Simulation summary

Crystal & Symmetry & Case & Method & Remark & Result \\
\hline
tetragonal Al4 Cu1 Ge2 Na2 Pt1 & I4/mmm, no. 139 & - & r²SCAN & - & shear modulus 38.4 GPa; tensile modulus 94.7 GPa \\
triclinic NaSi$_{19}$C$_{18}$H$_{15}$ & P1, no. 1 & - & HSE06 & - & calculated band-gap energy 2.82 eV \\
Zn8Hf12N9 & P3 & no spin & r²SCAN & - & formation energy -1.18 eV per atom \\
rhombohedral Ga3 Li1 Na1 Ni2 & R3m, no. 160 & - & r²SCAN & - & shear modulus 31.9 GPa; tensile modulus 77.7 GPa \\
ZnSiN2 & P-42c & - & HSE06 & - & calculated smallest valence-to-conduction band separation at the same k-point 4.41 eV; volumetric mass density 4.94 g/cc; decomposition energy (negative if stable) 69 meV/atom \\
tetragonal Ba1 N4 Ti3 & P4/nmm, no. 129 & - & r²SCAN & - & formation energy -1.59 eV per atom \\
Mo3N2 & P63/mmc & (0001) surface & r²SCAN & - & γ$_{surf}$ 2.48 J m⁻² \\
rhombohedral Mg1 O3 Sn1(10-14) surface & R3c, no. 161 & - & r²SCAN & may be polar & γ$_{surf}$ 1.98 J m⁻² \\
orthorhombic Ge1 O1 Sr3(121) surface & Pnma, no. 62 & - & r²SCAN+rVV10 & - & γ$_{surf}$ 0.80 J m⁻² \\
rhombohedral Ba3 O6 Rb1 Ta1 & R-3c, no. 167 & - & r²SCAN & - & volumetric mass density 6.53 g/cc; decomposition energy (negative if stable) 0 meV/atom; cohesive energy of the solid 5.79 eV per atom \\
monoclinic N3 Sc1 Ti5 & P2/m, no. 10 & - & r²SCAN & - & bulk modulus B$_0$ 197 GPa \\
RbTaTeO6 & P4122 & temperature: 300 & Boltzmann equation in PET-MAD, on a structure that the potential relaxed and DFT didn't & - & MLIP-BTE fraction of phonon thermal conductivity arising from intermode tunneling at room temperature 31.91 %; four-phonon scattering fraction for heat-carrying phonons at room temperature (BTE, MLIP) 7.4 %; MLIP-BTE mean free path Λ$_{50}$ at 50% thermal conductivity accumulation at room temperature 3.9 nm; κ$_L$ along a at room temperature (MLIP, BTE) 1.73 W m-1 K-1; b-axis lattice thermal conductivity at room temperature (machine-learned interatomic potential, phonon BTE) 1.73 W m-1 K-1; MLIP-based BTE lattice thermal conductivity along c at room temperature 1.83 W m-1 K-1 \\
monoclinic Ni3 Pt2 Rh1 & P2/m, no. 10 & - & r²SCAN & - & bulk modulus B$_0$ 225 GPa \\
Na2PdPtIn & P2/m & (001) surface & RPBE & on (001), C next to Na and Pt, O to In and Na & dissociative adsorption barrier of gas-phase CO$_2$ (RPBE) 0.63 eV; activation barrier E$_a$ for CO$_2$(ads) dissociation calculated with the RPBE functional 1.65 eV; RPBE transition-state energy for CO$_2$ dissociation 0.63 eV \\
cubic Fe1 Mn1 Si1 Ta1 & F-43m, no. 216 & - & r²SCAN & - & volumetric mass density 10.92 g/cc; decomposition energy (negative if stable) 126 meV/atom; cohesive energy of the solid 5.44 eV per atom \\
monoclinic Au2 Ge1 Ni1 & P2$_1$, no. 4 & spin-paired calculation & r²SCAN & - & formation energy -0.07 eV per atom \\